| Formula | Case | Method | Remark | ⁶⁹Ga quadrupole coupling constant [MHz] | N↑ − N↓ in the atom's Voronoi cell [electrons] |
|---|---|---|---|---|---|
| wurtzite GaN | beryllium-boron pair (Be_i–B_Ga), charge +1, spin 1/2, about Cs symmetry, nucleus: Ga with 4 N at 1.94 to 2.04 Å, 3.29 Å from the atom with the most spin | r2SCAN on HSE06 geometries | this charge is never the stable one | -13.9 | 0.036 |